Simulation summary

Compound  Space group  Functional  Result
tetragonal Ca2OPo  P4/nmm, tetragonal  r²SCAN  conduction-band effective mass 0.34 mₑ
rhombohedral magnesium gallium oxide (Mg3Ga2O6)  R3m, rhombohedral  evGW0@r2SCAN  theoretical lowest direct band-gap energy E_dir 4.912 eV